Computed values

At the rev-vdW-DF2 level, adsorbed Ta(CH₂)(CH₃)₂Cl₂ on Si-terminated TaSi₂(101̄2) shows a d_max(Ta-C) within the adsorbate of 2.26 Å, a length of the C–H bond in the adsorbed state of 1.16 Å and a d_max(Ta-Cl) within the adsorbate of 2.78 Å.